Computed values

## WSi$_{2}$ (#225)
LAK results
remark: doubtful: it includes the strain energy of another functional's geometry
relative energy E$_{rel}$ vs. the MoSi$_{2}$-type polymorph: 950.1 meV per atom